Si0.5Ge0.5(100)-(2×1), initially with one H on each dimer atom, in which 4.9 H per nm² have been swapped for I, removal of one surface atom as SiI(g), in-plane supercell area: 1.23 nm2 / HSE06//r²SCAN+rVV10 (remark: not checked against measurements; an upper bound; one random arrangement of the alloy) / removal energy at the easiest site found, with any ligands taken from the surface 5.08 eV
H-covered Si(100) at 13.5 H atoms/nm², starting from the clean p(2×2) buckled-dimer surface, removal of one surface atom as SiH2(g), in-plane supercell area: 1.18 nm2 / RPBE//r²SCAN+rVV10 (remark: not checked against measurements; a rebuilt layer, which a real surface needn't reach; an upper bound) / removal energy at the easiest site found, with any ligands taken from the surface 2.33 eV
Pt(111) surface carrying 5.0 adsorbed iodine atoms per nm², with no termination before adsorption, removal of one surface atom as PtI4(g), in-plane supercell area: 0.80 nm2 / rev-vdW-DF2//r²SCAN+rVV10 (remark: not checked against measurements; an upper bound; r2SCAN+rVV10's magnetism here may be an artefact) / removal energy at the easiest site found, with any ligands taken from the surface 7.96 eV
Al(110) surface carrying 17.8 adsorbed fluorine atoms per nm², with no termination before adsorption, removal of one surface atom as AlF(g), in-plane supercell area: 0.90 nm2 / RPBE//r²SCAN+rVV10 (remark: not checked against measurements; a rebuilt layer, which a real surface needn't reach; an upper bound) / removal energy at the easiest site found, with any ligands taken from the surface 2.53 eV
rearranged form of fluorinated rutile TiO2(110), with terminal F and bridging F, after replacing 5.2 O per nm² by 2 F each, removal of one surface atom as TiF4(g), in-plane supercell area: 1.15 nm2 / HSE06//r²SCAN+rVV10 (remark: not checked against measurements; a rebuilt layer, which a real surface needn't reach; an upper bound; sensitive to the slab's thickness) / removal energy at the easiest site found, with any ligands taken from the surface 0.25 eV
otherwise bare amorphous InGaZnO4 slab carrying 7.7 adsorbed HF per nm², removal of one surface atom as InF3(g), in-plane supercell area: 1.16 nm2 / r²SCAN+rVV10 (remark: not checked against measurements; a rebuilt layer, which a real surface needn't reach; an upper bound; one patch of a glass that a learned potential made) / removal energy at the easiest site found, with any ligands taken from the surface 5.25 eV
Cu(111) surface carrying 27.3 adsorbed hydrogen atoms per nm², with no termination before adsorption, removal of one surface atom as CuH(g), in-plane supercell area: 0.66 nm2 / r²SCAN+rVV10 (remark: not checked against measurements; a rebuilt layer, which a real surface needn't reach; an upper bound) / removal energy at the easiest site found, with any ligands taken from the surface 3.79 eV
Br-covered RuAl(110) at a coverage of 12.0 Br atoms/nm², starting from the clean surface, removal of one surface atom as RuBr(g), in-plane supercell area: 1.00 nm2 / rev-vdW-DF2//r²SCAN+rVV10 (remark: not checked against measurements; a rebuilt layer, which a real surface needn't reach; an upper bound; r2SCAN+rVV10's magnetism here may be an artefact) / removal energy at the easiest site found, with any ligands taken from the surface 6.83 eV
initially bare AlN(10-10), after adsorbing 6.5 HF per nm², removal of one surface atom as NH3(g), 0.93 nm² cell / r²SCAN+rVV10 (remark: not checked against measurements; an upper bound) / removal energy at the easiest site found, with any ligands taken from the surface 6.52 eV
F-covered Ge(100) at 7.8 F atoms/nm², starting from the clean p(2×2) buckled-dimer surface, removal of one surface atom as GeF(g), in-plane supercell area: 1.28 nm2 / RPBE//r²SCAN+rVV10 (remark: not checked against measurements; a rebuilt layer, which a real surface needn't reach; an upper bound) / removal energy at the easiest site found, with any ligands taken from the surface 2.75 eV
initially bare MgO(100), after replacing 2.8 O per nm² by 2 Br each, removal of one surface atom as MgBr2(g), 1.41 nm² cell / HSE06//r²SCAN+rVV10 (remark: not checked against measurements; a rebuilt layer, which a real surface needn't reach; an upper bound) / removal energy at the easiest site found, with any ligands taken from the surface 1.96 eV
β-Si3N4(0001) with 6.0 F and 6.0 NH per nm², after adsorbing 4.0 HF per nm², removal of one surface atom as SiF4(g), 1.50 nm² cell / r²SCAN+rVV10 (remark: not checked against measurements; a rebuilt layer, which a real surface needn't reach; an upper bound) / removal energy at the easiest site found, with any ligands taken from the surface 2.33 eV
2D MoS2 (one monolayer thick) after swapping 5.7 S atoms per square nanometre for O, removal of one surface atom as SO2(g), in-plane supercell area: 1.40 nm2 / rev-vdW-DF2//r²SCAN+rVV10 (remark: not checked against measurements; an upper bound) / removal energy at the easiest site found, with any ligands taken from the surface 8.60 eV
HCl-exposed hydroxylated m-ZrO2(-111) (starting surface 4.5 bridging OH/nm², HCl uptake 6.0 per nm²), removal of one surface atom as ZrCl4(g), in-plane supercell area: 1.33 nm2 / RPBE//r²SCAN+rVV10 (remark: not checked against measurements; a rebuilt layer, which a real surface needn't reach; an upper bound) / removal energy at the easiest site found, with any ligands taken from the surface 2.10 eV
initially clean GaN(10-10) with 6.1 adsorbed HCl molecules per nm², removal of one surface atom as GaCl3(g), in-plane supercell area: 0.99 nm2 / r²SCAN+rVV10 (remark: not checked against measurements; an upper bound) / removal energy at the easiest site found, with any ligands taken from the surface 6.15 eV
4H-SiC(0001), with one H on each top Si atom, after adsorbing 4.1 HF per nm², removal of one surface atom as SiF3(g), in-plane supercell area: 0.98 nm2 / RPBE//r²SCAN+rVV10 (remark: not checked against measurements; a rebuilt layer, which a real surface needn't reach; an upper bound; on the hexagonally stacked one of this polytype's two terraces) / removal energy at the easiest site found, with any ligands taken from the surface 3.52 eV
HCl-exposed hydroxylated m-HfO2(001) (starting surface 7.6 bridging OH/nm², HCl uptake 7.6 per nm²), removal of one surface atom as HfCl4(g), in-plane supercell area: 1.05 nm2 / RPBE//r²SCAN+rVV10 (remark: not checked against measurements; an upper bound) / removal energy at the easiest site found, with any ligands taken from the surface 0.54 eV
Mo(100) surface carrying 2.5 adsorbed nitrogen atoms per nm², with no termination before adsorption, removal of one surface atom as Mo(g), in-plane supercell area: 0.79 nm2 / r²SCAN+rVV10 (remark: not checked against measurements; an upper bound; r2SCAN+rVV10's magnetism here may be an artefact) / removal energy at the easiest site found, with any ligands taken from the surface 6.50 eV
HCl/SnO2(110) (rutile, 4.7 molecules nm⁻² adsorbed on the clean surface), removal of one surface atom as SnCl4(g), in-plane supercell area: 1.29 nm2 / HSE06//r²SCAN+rVV10 (remark: not checked against measurements; an upper bound; sensitive to the slab's thickness) / removal energy at the easiest site found, with any ligands taken from the surface 4.81 eV
W(110) surface carrying 7.1 adsorbed oxygen atoms per nm², with no termination before adsorption, removal of one surface atom as W(g), in-plane supercell area: 0.85 nm2 / RPBE//r²SCAN+rVV10 (remark: not checked against measurements; an upper bound) / removal energy at the easiest site found, with any ligands taken from the surface 8.68 eV
(0001) face of low quartz (SiO2), initially adsorbate-free and closed by Si–O–Si linkages, with HBr adsorbed to an areal density of 3.5 nm⁻², removal of one surface atom as H2O(g), in-plane supercell area: 1.44 nm2 / rev-vdW-DF2//r²SCAN+rVV10 (remark: not checked against measurements; a rebuilt layer, which a real surface needn't reach; an upper bound) / removal energy at the easiest site found, with any ligands taken from the surface 1.38 eV
rearranged form of bare C54-TiSi2(001), after adsorbing 7.7 Cl per nm², removal of one surface atom as TiCl4(g), 1.57 nm² cell / r²SCAN+rVV10 (remark: not checked against measurements; a rebuilt layer, which a real surface needn't reach; an upper bound) / removal energy at the easiest site found, with any ligands taken from the surface 0.96 eV
Ag(111) surface carrying 13.9 adsorbed chlorine atoms per nm², with no termination before adsorption, removal of one surface atom as Ag(g), in-plane supercell area: 0.86 nm2 / r²SCAN+rVV10 (remark: not checked against measurements; a rebuilt layer, which a real surface needn't reach; an upper bound) / removal energy at the easiest site found, with any ligands taken from the surface 3.41 eV
TiN(111), with a full layer of O in the places of the next N, after adsorbing 3.2 F per nm², removal of one surface atom as TiF(g), 0.93 nm² cell / r²SCAN+rVV10 (remark: not checked against measurements; a rebuilt layer, which a real surface needn't reach; an upper bound) / removal energy at the easiest site found, with any ligands taken from the surface 7.94 eV
Ir(111), with a quarter layer of O in fcc hollows (2×2), after adsorbing 11.8 Cl per nm², removal of one surface atom as IrCl3(g), in-plane supercell area: 1.02 nm2 / r²SCAN+rVV10 (remark: not checked against measurements; a rebuilt layer, which a real surface needn't reach; an upper bound; r2SCAN+rVV10's magnetism here may be an artefact) / removal energy at the easiest site found, with any ligands taken from the surface 3.97 eV
hydroxylated wurtzite ZnO(0001) (5.6 bridging OH/nm²) following adsorption of 3.7 HCl/nm², removal of one surface atom as H2O(g), in-plane supercell area: 1.08 nm2 / HSE06//r²SCAN+rVV10 (remark: not checked against measurements; a rebuilt layer, which a real surface needn't reach; an upper bound; the polar slab has an unscreened field) / removal energy at the easiest site found, with any ligands taken from the surface 1.06 eV
initially clean InP(110) with 4.1 adsorbed HF molecules per nm², removal of one surface atom as InF(g), in-plane supercell area: 1.47 nm2 / rev-vdW-DF2//r²SCAN+rVV10 (remark: not checked against measurements; a rebuilt layer, which a real surface needn't reach; an upper bound) / removal energy at the easiest site found, with any ligands taken from the surface 2.38 eV